Calculated properties

r²SCAN predicts that Hf5RhRu4 (P4/mmm) (+1% biaxial strain in the (001) plane) has an average in-plane normal stress (+ tensile, − compressive) of 4.279 GPa.